1. fluorite-type RaF2: r²SCAN magnetic moment per atom 0.00 μ_B/atom